Computed values

GGA-PBEsol run on TiNiAl2 (space group P4/mmm, No. 123), (110) slab, 8.0 Å film finished: work function = 4.4 eV
r²SCAN run on NaSrCuF6 (space group P312), neutral F vacancy, 27-atom cell finished: cell spin magnetic moment = 5 μB, largest local magnetic moment (spin contribution) = 1.238 μB
r²SCAN run on Mg2Sn2GeO8 (space group C2/m), Sb substituting for Sn, 1 in 4 finished: lattice parameter a = 11.76 angstrom, b-axis length = 3.109 angstrom, lattice constant c = 9.902 angstrom, average distance from the dopant site to its 6 nearest neighbors = 2.153 angstrom, relative change in mean atomic volume = 1.136 %
HSE12 run on PdHg (space group P213, No. 198), (110) slab, 11.0 Å film finished: work function = 4.4 eV